Experiment gives ZnTe (F-43m) a hole mobility of 0.01 m²/(V s) (300 K, p-type). Experiment gives unstrained ZnTe (zincblende, F-43m) an electron mobility of 340 cm²/(V s) (300 K). At the PBEsol on HSE06 bands with spin–orbit coupling level, ZnTe (F-43m) (-1.5% biaxial strain in the (110) plane) shows an electron mobility at 300 K (mean over directions) of 1473 cm²/(V s), an electron mobility at 300 K (in the strained plane, on average) of 1448 cm²/(V s), an electron mobility at 300 K (normal to the strained plane) of 1524 cm²/(V s), a hole mobility at 300 K (mean over directions) of 279.5 cm²/(V s), a hole mobility at 300 K (in the strained plane, on average) of 347.2 cm²/(V s) and a hole mobility at 300 K (normal to the strained plane) of 143.9 cm²/(V s).
At the rSCAN level, W (Im-3m, no. 229) shows a density of states within about 0.4 eV of the Fermi level of 0.423 states/eV per atom.